Calculated properties

crystal & system & functional & remark & optical effective mass of the undoped host in the rigid-band approximation at the same electron concentration [m_0] & bare plasma frequency ω_p of the pristine host under rigid-band n-type doping to the same carrier density [eV] \\
\hline
cubic SrTiO3 (Pm-3m) with Cl on 2.08% of the O sites (1.0×10²¹ cm⁻³) & periodic array of neutral dopants, at the undoped r2SCAN lattice, no spin-orbit coupling & r²SCAN & the same calculation in HSE06 missed its lab check; forms that distort the whole host were lower & 0.737 & 1.40 \\